{"compound": "GaNiAgSc", "space_group": "P-3m1, No. 164", "method": "LDA", "density of states within about 0.2 eV of the Fermi level [states/eV per atom]": 0.543}
{"compound": "Sr3C", "space_group": "Cmme, No. 67", "method": "rev-vdW-DF2", "density of states within about 0.2 eV of the Fermi level [states/eV per atom]": 1.006}
{"compound": "Pd2AuTe6", "space_group": "P-31m", "system": "+2.4% biaxial strain in the (0001) plane", "method": "r2SCAN-L", "density of states within about 0.2 eV of the Fermi level [states/eV per atom]": 0.547}
{"compound": "Cd2PtSn", "space_group": "Cmc21", "system": "+1% uniaxial strain along [001]", "method": "PBEsol", "density of states within about 0.2 eV of the Fermi level [states/eV per atom]": 0.336}
{"compound": "PtP", "space_group": "R-3m, No. 166", "method": "LDA", "density of states within about 0.2 eV of the Fermi level [states/eV per atom]": 0.506, "mean Fermi velocity [10⁵ m/s]": 6.498}
{"compound": "ReSTe", "space_group": "P-6m2, No. 187", "method": "rev-vdW-DF2", "density of states within about 0.2 eV of the Fermi level [states/eV per atom]": 0.861}
{"compound": "Y2Sc2BiS3", "space_group": "Cmmm", "method": "BEEF-vdW", "density of states within about 0.2 eV of the Fermi level [states/eV per atom]": 0.461}
{"compound": "Al3NiPd2Zr3", "space_group": "P-62m, No. 189", "system": "ε = +1% along [11-20], all other strain components zero", "method": "TASK", "density of states within about 0.2 eV of the Fermi level [states/eV per atom]": 0.319}